Computed values

PBEsol run on Pd3PtNi8 in C2/m finished: calculated band gap = 0.0 eV
PBEsol run on zinc silicon nitride (ZnSiN2) in P3m1, (0001) plane strained biaxially by +1.2% finished: calculated band gap = 0.6 eV
HSE06@PBE run on HgZnSSe in R3m finished: calculated band gap = 1.2 eV
PBE run on Co4Ge7Si in C2, under uniaxial strain of +1.5% in the [100] direction, other dimensions fixed finished: calculated band gap = 0.0 eV